Computed values

first saddle point along the Ge–Si bond-breaking path for GeH2(OH)-SiH3 (SiGe cluster model) + H2O in the aqueous phase, 3 further explicit waters, in pure water, direct path with no adduct; at this point: Ge-O forms, Ge-Si breaks and H transfer | ωB97M-V/SMD//B3LYP-D4 | Ge-Si Wiberg bond order (bond to the leaving group) 0.13 | IAO atomic charge at the Ge centre 1.14 e | IAO charge q(Si) of the leaving atom -0.29 e | bond order (Wiberg) of the nascent Ge–O bond 0.69
second transition state in the aqueous oxidation of the Ge-Si bond of GeHF2-SiH3 (a cluster model of SiGe) by peracetic acid, 3 further explicit waters, etchant at 1 mol/L, multistep oxidation; at this point: 2 Ge-O bonds form, Ge-Si breaks, O-O breaks and 2 H transfers | ωB97M-V/SMD//B3LYP-D4 | Ge-Si Wiberg bond order (bond to the leaving group) 0.66 | IAO atomic charge at the Ge centre 0.95 e | IAO charge q(Si) of the leaving atom 0.69 e
the first intermediate in the aqueous oxidation of the Ge-Si bond of Ge(SiH3)(OH)2-SiH3 (a cluster model of SiGe) by H2O2 with F⁻, 3 further explicit waters, etchant at 1 mol/L, its parts already together, multistep oxidation; at this point: with the bond whole | ωB97M-V/SMD//B3LYP-D4 | Ge-Si Wiberg bond order (bond to the leaving group) 0.52 | IAO atomic charge at the Ge centre 0.57 e | IAO charge q(Si) of the leaving atom 0.88 e
the first transition state in the aqueous cleavage of the Ge-Si bond of GeH(SiH3)F-SiH3 (a cluster model of SiGe) by HF, 3 further explicit waters, etchant at 1 mol/L, associative path; at this point: Ge-F forms and 2 H transfers | ωB97M-V/SMD//B3LYP-D4 | Ge-Si Wiberg bond order (bond to the leaving group) 0.97 | IAO atomic charge at the Ge centre 0.55 e | IAO charge q(Si) of the leaving atom 0.43 e | bond order (Wiberg) of the nascent Ge–F bond 0.17
first intermediate in the aqueous cleavage of the Ge-Si bond of GeH(GeH3)2-SiH3 (a cluster model of SiGe) by F⁻, 3 further explicit waters, etchant at 1 mol/L, direct path with no adduct; at this point: with the bond broken and a new group on the center | ωB97M-V/SMD//B3LYP-D4 | Ge-Si Wiberg bond order (bond to the leaving group) 0.06 | IAO atomic charge at the Ge centre 0.56 e | IAO charge q(Si) of the leaving atom -0.24 e | Wiberg bond index of the newly formed Ge–F bond 0.50
second saddle point on the path by which F⁻ cleaves the Ge–Si bond of the SiGe model compound GeHF2-SiH3 in water, 3 further explicit waters, etchant at 1 mol/L, associative path; at this point: Ge-O forms | ωB97M-V/SMD//B3LYP-D4 | Ge-Si Wiberg bond order (bond to the leaving group) 0.91 | IAO atomic charge at the Ge centre 1.15 e | IAO charge q(Si) of the leaving atom 0.39 e | bond order (Wiberg) of the nascent Ge–O bond 0.16
the intermediate in the aqueous oxidation of the Ge-Si bond of GeH3-SiH3 (a cluster model of SiGe) by HO2⁻, 3 further explicit waters, etchant at 1 mol/L, multistep oxidation; at this point: with the bond whole | ωB97M-V/SMD//B3LYP-D4 | Ge-Si Wiberg bond order (bond to the leaving group) 0.72 | IAO atomic charge at the Ge centre -0.02 e | IAO charge q(Si) of the leaving atom 0.71 e
the fourth transition state in the aqueous cleavage of the Ge-Si bond of Ge(SiH3)F2-SiH3 (a cluster model of SiGe) by HF2⁻, 3 further explicit waters, etchant at 1 mol/L, associative path; at this point: Ge-Si breaks | ωB97M-V/SMD//B3LYP-D4 | Ge-Si Wiberg bond order (bond to the leaving group) 0.16 | IAO atomic charge at the Ge centre 1.41 e | IAO charge q(Si) of the leaving atom -0.26 e
third transition state in the aqueous oxidation of the Ge-Si bond of Ge(SiH3)2(OH)-SiH3 (a cluster model of SiGe) by H2O2, 3 further explicit waters, etchant at 1 mol/L, multistep oxidation; at this point: Ge-O forms, O-O breaks and 2 H transfers | ωB97M-V/SMD//B3LYP-D4 | Ge-Si Wiberg bond order (bond to the leaving group) 0.20 | IAO atomic charge at the Ge centre 0.08 e | IAO charge q(Si) of the leaving atom 0.92 e | bond order (Wiberg) of the nascent Ge–O bond 0.18
transition state in the aqueous cleavage of the Ge-Si bond of GeH(SiH3)(OH)-SiH3 (a cluster model of SiGe) by HF2⁻, 3 further explicit waters, etchant at 1 mol/L, direct path with no adduct; at this point: Ge-F forms, Ge-Si breaks and H transfer | ωB97M-V/SMD//B3LYP-D4 | Ge-Si Wiberg bond order (bond to the leaving group) 0.22 | IAO atomic charge at the Ge centre 0.97 e | IAO charge q(Si) of the leaving atom -0.08 e | bond order (Wiberg) of the nascent Ge–F bond 0.51
the first intermediate in the aqueous oxidation of the Ge-Si bond of Ge(GeH3)2(OH)-SiH3 (a cluster model of SiGe) by HO2⁻, 3 further explicit waters, etchant at 1 mol/L, multistep oxidation; at this point: with the bond whole | ωB97M-V/SMD//B3LYP-D4 | Ge-Si Wiberg bond order (bond to the leaving group) 0.89 | IAO atomic charge at the Ge centre 0.33 e | IAO charge q(Si) of the leaving atom 0.59 e
second transition state in the aqueous oxidation of the Ge-Si bond of Ge(SiH3)(OH)2-SiH3 (a cluster model of SiGe) by H2O2, 3 further explicit waters, etchant at 1 mol/L, multistep oxidation; at this point: Ge-Si breaks | ωB97M-V/SMD//B3LYP-D4 | Ge-Si Wiberg bond order (bond to the leaving group) 0.63 | IAO atomic charge at the Ge centre 0.64 e | IAO charge q(Si) of the leaving atom 0.73 e